Computed values

When the reaction Mg(py)* + 2 Cl* → Mg vacancy + MgCl2(py)(g) (py = pyridine) at a top Mg atom (originally bonded to 5 Cl) on MgCl2(10-14) slab (1.56 nm² cell) is calculated with ωB97M-V//r2SCAN+rVV10 (remark: not checked against measurements), the energy cost of releasing the etch product from the surface into the gas phase is 3.20 eV.
When the reaction Cu* + I* → Cu vacancy + CuI(g) at a top Cu atom (originally bonded to 3 I) on CuI(110) slab (1.52 nm² cell) is calculated with HSE06-D3(BJ)//r2SCAN+rVV10 (remark: not checked against measurements; includes a rearrangement of the surface; the vacancy's form may be peculiar to r2SCAN+rVV10), the energy cost of releasing the etch product from the surface into the gas phase is 4.42 eV.
We ran rev-vdW-DF2//r2SCAN+rVV10 on the reaction Al(HCOO)3* → Al vacancy + Al(HCOO)3(g) at a top Al atom (originally bonded to 3 O and 3 F) on fluorinated α-Al2O3(0001), with 15.3 F per nm² (1.37 nm² cell) (remark: not checked against measurements) and found that its energy cost of releasing the etch product from the surface into the gas phase is 2.57 eV.
When the reaction In(acac)2* + F* → In vacancy + InF(acac)2(g) at a top In atom (originally bonded to 6 F) on InF3(01-12) slab (1.17 nm² cell) is calculated with r2SCAN+rVV10 (remark: not checked against measurements; a state may be metastable; crowded by its periodic images), the energy cost of releasing the etch product from the surface into the gas phase is 4.06 eV.
We ran rev-vdW-DF2//r2SCAN+rVV10 on the reaction ZnCl2(NH3)2* + 2 H* (on O) → Zn vacancy holding 2 H + ZnCl2(NH3)2(g) at a top Zn atom (originally bonded to 3 O) on adsorbate-free wurtzite ZnO(10-10) (1.34 nm² cell) (remark: not checked against measurements; a state may be metastable) and found that its energy cost of releasing the etch product from the surface into the gas phase is 3.31 eV.
When the reaction Zr(PMe3)2* + 4 F* → ZrF4(PMe3)2(g) at the added Zr atom (originally bonded to 6 F) on β-ZrF4(100) carrying one extra ZrF4 formula unit (1.54 nm² cell) is calculated with r2SCAN+rVV10 (remark: not checked against measurements; a state may be metastable), the energy cost of releasing the etch product from the surface into the gas phase is 3.04 eV.
We ran HSE06-D3(BJ)//r2SCAN+rVV10 on the reaction Ga(CH3)2* + F* → Ga vacancy + GaF(CH3)2(g) at a top Ga atom (originally bonded to 6 F) on GaF3(01-12) (6-fold coordinated site) (2.01 nm² cell) (remark: not checked against measurements; a state may be metastable) and found that its energy cost of releasing the etch product from the surface into the gas phase is 3.15 eV.
We ran r2SCAN+rVV10 on the reaction Ca* + 2 F* → Ca vacancy + CaF2(g) at a top Ca atom (originally bonded to 7 F) on CaF2(111) slab (1.52 nm² cell) (remark: not checked against measurements) and found that its energy cost of releasing the etch product from the surface into the gas phase is 6.55 eV.
We ran rev-vdW-DF2//r2SCAN+rVV10 on the reaction HfBr2* + 2 F* → Hf vacancy + HfF2Br2(g) at a top Hf atom (originally bonded to 6 F) on amorphous form of HfF4 (1.39 nm² cell) (remark: not checked against measurements; one site of one small amorphous model) and found that its energy cost of releasing the etch product from the surface into the gas phase is 2.15 eV.
When the reaction Ti(CH3)3* + F* → Ti vacancy + TiF(CH3)3(g) at a top Ti atom (originally bonded to 4 O and 2 F) on (101) facet of anatase TiO2, fluorinated with 10.3 F per nm² (1.16 nm² cell) is calculated with HSE06-D3(BJ)//r2SCAN+rVV10 (remark: not checked against measurements; a state may be metastable), the energy cost of releasing the etch product from the surface into the gas phase is 2.14 eV.
When the reaction Sc(HCOO)2* + F* → Sc vacancy + ScF(HCOO)2(g) at a top Sc atom (originally bonded to 5 F) on 5-coordinated surface site of ScF3 (100) (1.62 nm² cell) is calculated with ωB97M-V//r2SCAN+rVV10 (remark: not checked against measurements; a state may be metastable; the vacancy's form may be peculiar to r2SCAN+rVV10), the energy cost of releasing the etch product from the surface into the gas phase is 5.99 eV.
When the reaction Al(HCOO)2* + F* → Al vacancy + AlF(HCOO)2(g) at a top Al atom (originally bonded to 4 F and 2 O) on amorphous AlOF (in a rebuilt form of the surface, 1.39 nm² cell) is calculated with RPBE//r2SCAN+rVV10 (remark: not checked against measurements; a state may be metastable; one site of one small amorphous model), the energy cost of releasing the etch product from the surface into the gas phase is 2.83 eV.